Simulation summary

When rhombohedral Ga₄C₃ (#166) is calculated with MACE-MPA-0 (machine-learned potential), the bulk modulus is 145 GPa.

When tetragonal Si₂CGe (#122) (-0.75% equibiaxial strain in (001)) is calculated with PET-OMat-S (machine-learned potential), the energy relative to the unstrained cell is 1.280 meV/atom and the mean in-plane stress, positive in tension is -1.753 GPa.

When orthorhombic TaNbFe (#74) is calculated with HSE06, the energy of formation is 0.42 eV per atom.

We ran r2SCAN+D3(BJ) on scheelite-type YVO₄ (-3% equibiaxial strain in (100)) and found that its lowest optical phonon at the zone centre (negative if imaginary) is 153.3 cm⁻¹, its mean electronic relative permittivity is 4.736 and its long-wavelength refractive index (mean over directions) is 2.176. In the lab, unstrained YVO4 (zircon type, I41/amd) shows a refractive index of 1.98 (at 589 nm, synthetic).

When tetragonal CsCo₂P₂ (#139) (+1.6% strain applied along the [001] axis) is calculated with revTPSS, the calculated band gap is 0.00 eV.

We ran DD-RSH-CAM on tetragonal CaHN (#107) and found that its calculated smallest direct gap is 4.332 eV.

When orthorhombic Rb₂PdO₂ (#36) is calculated with HSE06, the mean electron mass is 1.69 electron masses.

When tetragonal Zr₈Co₂NiPd (#89) is calculated with PET-OMat-S (machine-learned potential), the energy of formation is -0.32 eV per atom.